First-principles data

amorphous indium-zinc oxide (1:2 In:Zn), O atom (bonded to 2 In and 2 Zn at 2.04 to 2.13 Å) (the lower in coupling of 2 such), defect-free, quenched sample 2 / LAK on r²SCAN geometries (remark: such values missed their lab check; a learned potential made the glass) / NQCC C_Q for ¹⁷O 0.79 MHz